Simulation summary

strontium copper oxide (SrCu2O2) (I4_1/amd), boron dopant on a copper site, 1 in 12
functional: DFT-r2SCAN
ΔE_sub: -0.5 eV

VTaRuTiO8 (Imm2)
functional: MACE-MPA-0 (machine-learned potential)
atomic volume: 11 Å³/atom

FeCo2Pt (I-4m2), (100) surface, 7.2 Å film
functional: HISS
remark: doubtful: it includes the strain energy of another functional's geometry
γ_surf: 1.4 J m-2

TiZr4HfN6 (Pm), N-site B (B_N) (next to 2 Ti and 4 Zr), 1/12 substitution
functional: DFT-HSE06
density of states within about 0.4 eV of the Fermi energy: 0.271 states/eV per atom